Simulation summary

Within LAK on r2SCAN geometries, InP (F-43m) with Y on 1.56% of the In sites (3.1×10²⁰ cm⁻³) (periodic array of neutral dopants, at the undoped r2SCAN+rVV10 lattice, no spin-orbit coupling) (remark: not checked against measurements) is found to have a mean energy of the Y d level in the conduction band (above the valence band edge) of 2.76 eV, a bottom of the Y d level in the conduction band (above the valence band edge) of 2.55 eV, a top of the Y d level in the conduction band (above the valence band edge) of 2.90 eV, a filling of the Y d level in the conduction band of 0.0 % and a share on Y of the Y d level in the conduction band of 40 %.